formula; case; method; remark; C 1s CLS vs. gaseous acetylacetone (C site bonded to H and 2 C) [eV]; initial-state part of the C 1s shift (relative to C bonded to H and 2 C in gaseous Hacac) [eV]; final-state (screening) part of the C 1s shift (relative to C bonded to H and 2 C in gaseous Hacac) [eV]
bare diamond(100) with an (2×1) reconstruction of symmetric dimers; C atom (bonded to H and 2 C, and to C of the surface) of intact adsorbed acetylacetone (enol), coverage 0.99 per nm²; r2SCAN ΔSCF on r2SCAN+rVV10 geometries; "not checked against measurements; at best metastable, as a reacted form is lower"; 0.13; 1.80; -1.67